Computed values

1. FeZr2Sc, thin film exposing the (001) face, about 8 Å thick (on the ordered crystal's own axes), with Co for the outermost Fe: DFT-HSE06 computed energy gap 0.00 eV
2. SnCdRb2Te4(100) slab (#121), 13.1 Å film: DFT-HSE06 computed energy gap 1.94 eV